First-principles data

Task: estimate the transition-state theory on HSE06-D3(BJ)//r2SCAN+rVV10 result for the reaction O-H* + HfCl4 → O-HfCl3* + HCl at a full inhibitor layer of acetic acid (bound by AcOH + OH* → C2H3O2* + H2O; 3.4 per nm²) on a-SiO<sub>2</sub> with a surface OH coverage of 4.1 per nm² (surface cell area 1.45 nm², p = 10 Pa) (remark: not checked against measurements; one patch of a glass that a learned potential made; the slab has a lower form; with estimated vibrations).
Answer: Arrhenius activation energy of the reaction from the adsorbed state (250 °C) 1.28 eV, log10 of the rate constant of the reaction from the adsorbed state in s⁻¹ (250 °C) 0.8 and log10 of the reaction probability per collision (250 °C) -3.8

Task: estimate the transition-state theory on r2SCAN+rVV10 result for the reaction Ru(tmm)(CO)3 → Ru(tmm)(CO)2* + CO (Ru(tmm)(CO)3 = tricarbonyl(trimethylenemethane)ruthenium) at a full inhibitor layer of (dimethylamino)trimethylsilane (bound by SiMe3(NMe2) + H* → SiC3H9* + C2H7N; 3.0 per nm²), less one molecule per cell, on hydroxylated (-111) surface of monoclinic ZrO<sub>2</sub>, with 4.5 bridging OH groups per nm² (surface cell area 1.33 nm², p = 10 Pa) (remark: not checked against measurements; an unconfirmed saddle; with estimated vibrations).
Answer: Arrhenius activation energy of the reaction from the adsorbed state (250 °C) 1.96 eV, log10 of the prefactor of the reaction from the adsorbed state in s⁻¹ (250 °C) 12.7, log10 of the rate constant of the reaction from the adsorbed state in s⁻¹ (250 °C) -6.1, log10 of the reverse rate constant in s⁻¹ (250 °C) 10.5 and log10 of the reaction probability per collision (250 °C) -15.9

Q: What does transition-state theory on HSE06-D3(BJ)//r2SCAN+rVV10 give for the reaction PCl3 → PCl2* + Cl* on amorphous HfO2 with 6.7 OH per nm² (1.19 nm² cell, gas at 10 Pa) (remark: r2SCAN+rVV10 missed its lab check on sticking probabilities; an unconfirmed saddle; one patch of a glass that a learned potential made; other bonds change too; with estimated vibrations)?
A: The Arrhenius activation energy of the reaction from the adsorbed state (250 °C) is 0.37 eV, the log10 of the rate constant of the reaction from the adsorbed state in s⁻¹ (250 °C) is 7.3, the log10 of the reverse rate constant in s⁻¹ (250 °C) is -4.3 and the log10 of the forward rate per site in s⁻¹, ignoring the reverse reaction (250 °C) is 3.4.

Task: estimate the transition-state theory on rev-vdW-DF2//r2SCAN+rVV10 result for the reaction HfCp(NMe2)3 → C11H22HfN3* + H* (by C-H scission; HfCp(NMe2)3 = (cyclopentadienyl)tris(dimethylamido)hafnium) at a full inhibitor layer of pivalic acid (bound by tBuCOOH → C5H9O2* + ½ H2; 3.8 per nm²), less one molecule per cell, on clean Ru(0001) surface (surface cell area 1.57 nm², p = 10 Pa) (remark: not checked against measurements; an unconfirmed saddle; the inhibitors move aside, over an unknown barrier; with estimated vibrations).
Answer: Arrhenius activation energy of the reaction from the adsorbed state (250 °C) 1.01 eV, log10 of the rate constant of the reaction from the adsorbed state in s⁻¹ (250 °C) -1.4, log10 of the reverse rate constant in s⁻¹ (250 °C) 3.9 and log10 of the reaction probability per collision (250 °C) -15.6

Task: estimate the transition-state theory on HSE06-D3(BJ)//r2SCAN+rVV10 result for the reaction N-H* + MoCp2H2 → N-MoH2(C5H5)* + CpH (MoCp2H2 = bis(cyclopentadienyl)dihydridomolybdenum) at a full inhibitor layer of acetylacetone (enol) (bound by Hacac + NH2* → C5H7O2* + NH3; 3.4 per nm²), less one molecule per cell, on a-Si<sub>3</sub>N<sub>4</sub> with 4.3 NH<sub>2</sub>/nm² and 4.3 NH/nm² (surface cell area 1.16 nm², p = 10 Pa) (remark: not checked against measurements; a spectator ligand has slipped on or left its metal; its edge-sharing tetrahedra may be unusually reactive; one patch of a glass that a learned potential made; the slab has a lower form; with estimated vibrations).
Answer: Arrhenius activation energy of the reaction from the adsorbed state (250 °C) 3.52 eV, log10 of the rate constant of the reaction from the adsorbed state in s⁻¹ (250 °C) -22.4, log10 of the reverse rate constant in s⁻¹ (250 °C) 12.4 and log10 of the reaction probability per collision (250 °C) -33.1

Q: What does transition-state theory on r2SCAN+rVV10 give for the reaction WCl5 → WCl4* + Cl* at a full inhibitor layer of bis(dimethylamino)dimethylsilane (bound by SiMe2(NMe2)2 → SiC4H12N* + C2H6N*; 1.3 per nm²) on clean W(110) surface (surface cell area 1.48 nm², p = 10 Pa) (remark: not checked against measurements; from a constrained structure, not a true saddle; the adsorbed precursor is ionized, so this holds only at about one per cell; the rate leaves out the wait in a deeper state, so may be far too fast; the top may be a constrained point on the way into the layer; with estimated vibrations)?
A: The Arrhenius activation energy of the reaction from the adsorbed state (400 °C) is 0.09 eV, the log10 of the prefactor of the reaction from the adsorbed state in s⁻¹ (400 °C) is 13.0 and the log10 of the rate constant of the reaction from the adsorbed state in s⁻¹ (400 °C) is 12.3.

Task: estimate the transition-state theory on rev-vdW-DF2//r2SCAN+rVV10 result for the reaction Zr(NMe2)4 → C8H23N4Zr* + H* (by C-H scission; Zr(NMe2)4 = tetrakis(dimethylamido)zirconium) at a full inhibitor layer of acetic acid (bound by AcOH → C2H3O2* + ½ H2; 6.7 per nm²) on clean Cu(111) surface (surface cell area 1.48 nm², p = 10 Pa) (remark: not checked against measurements; an unconfirmed saddle; the inhibitors move aside, over an unknown barrier; with estimated vibrations).
Answer: Arrhenius activation energy of the reaction from the adsorbed state (250 °C) 1.17 eV, log10 of the rate constant of the reaction from the adsorbed state in s⁻¹ (250 °C) -0.6, log10 of the reverse rate constant in s⁻¹ (250 °C) 5.2 and log10 of the reaction probability per collision (250 °C) -16.0

Q: What does transition-state theory on optB88-vdW//r2SCAN+rVV10 give for the reaction Ru(tmm)(CO)3 → Ru(tmm)(CO)2* + CO (Ru(tmm)(CO)3 = tricarbonyl(trimethylenemethane)ruthenium) at a full inhibitor layer of (dimethylamino)trimethylsilane (bound by SiMe3(NMe2) + H* → SiC3H9* + C2H7N; 2.8 per nm²), less one molecule per cell, on Cu<sub>2</sub>O(100) with 5.6 bridging OH/nm² (model of native copper oxide) (surface cell area 1.43 nm², p = 10 Pa) (remark: not checked against measurements; with estimated vibrations)?
A: The Arrhenius activation energy of the reaction from the adsorbed state (250 °C) is 1.96 eV, the log10 of the rate constant of the reaction from the adsorbed state in s⁻¹ (250 °C) is -7.0, the log10 of the reverse rate constant in s⁻¹ (250 °C) is 9.2 and the log10 of the reaction probability per collision (250 °C) is -17.0.

Q: What does transition-state theory on r2SCAN+rVV10 give for the reaction O-H* + Ru(PhEt)(Et-chd) → O-Ru(PhEt)(Et-chd·H)* (Ru(PhEt)(Et-chd) = (1-ethyl-1,4-cyclohexadiene)(ethylbenzene)ruthenium) on a-Al<sub>2</sub>O<sub>3</sub> with a surface OH coverage of 7.2 per nm² (surface cell area 1.11 nm², p = 10 Pa) (remark: this method missed its lab check on sticking probabilities; a lower path may exist; crowded by its periodic images; one patch of a glass that a learned potential made; the slab has a lower form)?
A: The Arrhenius activation energy of the reaction from the adsorbed state (250 °C) is 1.49 eV, the log10 of the prefactor of the reaction from the adsorbed state in s⁻¹ (250 °C) is 12.3, the log10 of the rate constant of the reaction from the adsorbed state in s⁻¹ (250 °C) is -2.1, the log10 of the reverse rate constant in s⁻¹ (250 °C) is 7.9 and the log10 of the forward rate per site in s⁻¹, ignoring the reverse reaction (250 °C) is -6.0.

Q: What does transition-state theory on optB88-vdW//r2SCAN+rVV10 give for the reaction O-H* + MoO2Cl2 → O-MoO2Cl* + HCl at a full inhibitor layer of trimethoxy(propyl)silane (bound by Si(nPr)(OMe)3 + H* → SiC5H13O2* + CH4O; 1.6 per nm²) on a-Ta<sub>2</sub>O<sub>5</sub> with a surface OH coverage of 4.7 per nm² (surface cell area 1.27 nm², p = 10 Pa) (remark: not checked against measurements; one patch of a glass that a learned potential made; the slab has a lower form; with estimated vibrations)?
A: The Arrhenius activation energy of the reaction from the adsorbed state (400 °C) is 0.66 eV, the log10 of the rate constant of the reaction from the adsorbed state in s⁻¹ (400 °C) is 8.3, the log10 of the reverse rate constant in s⁻¹ (400 °C) is 10.1 and the log10 of the reaction probability per collision (400 °C) is -2.5.

Q: What does transition-state theory on optB88-vdW//r2SCAN+rVV10 give for the reaction MoOCl4 → MoOCl3* + Cl* at a full inhibitor layer of pyridine (bound by pyridine → C5H4N* + ½ H2; 4.6 per nm²) on clean Mo(110) surface (surface cell area 1.54 nm², p = 10 Pa) (remark: not checked against measurements; a higher saddle may lie on the way; each molecule is taken to wait as the bound ion; from a constrained structure, not a true saddle; the adsorbed precursor is ionized, so this holds only at about one per cell; the top may be a constrained point on the way into the layer; with estimated vibrations)?
A: The Arrhenius activation energy of the reaction from the adsorbed state (400 °C) is 2.35 eV, the log10 of the rate constant of the reaction from the adsorbed state in s⁻¹ (400 °C) is -5.4 and the log10 of the forward rate per site in s⁻¹, ignoring the reverse reaction (400 °C) is -5.4.

Q: What does transition-state theory on HSE06-D3(BJ)//r2SCAN+rVV10 give for the reaction Si-H* + Si2H6 → Si-SiH3* + SiH4 on Si(100)-(2×1), with one H on each dimer atom (1.18 nm² cell, gas at 10 Pa) (remark: r2SCAN+rVV10 missed its lab check on sticking probabilities)?
A: The Arrhenius activation energy of the reaction from the adsorbed state (250 °C) is 2.18 eV, the log10 of the rate constant of the reaction from the adsorbed state in s⁻¹ (250 °C) is -8.6, the log10 of the reverse rate constant in s⁻¹ (250 °C) is -10.5 and the log10 of the reaction probability per collision (250 °C) is -20.1.